Calculated properties

C2H4 at the mono-Cl-terminated Si(111) surface, one Cl per topmost Si, adsorbed as the whole molecule, 0.87 per square nanometre by r2SCAN+rVV10 → shortest nonbonded distance from H of the adsorbed species to Cl of the substrate surface 3.01 Å, maximum change in C–H bond length upon adsorption 0.001 Å, largest change in C–C bond distance upon adsorption 0.000 Å